{"compound": "NiTiSnS3", "space_group": "P21/m", "method": "r2SCAN meta-GGA", "calculated volume deformation potential of the band gap aV [eV]": 0.77, "calculated rate of change of the minimum vertical gap with the natural logarithm of volume [eV]": 0.78}
{"compound": "schuetteite (Hg3O2(SO4))", "space_group": "P31", "method": "r2SCAN meta-GGA", "calculated volume deformation potential of the band gap aV [eV]": 0.97, "calculated rate of change of the minimum vertical gap with the natural logarithm of volume [eV]": 3.98}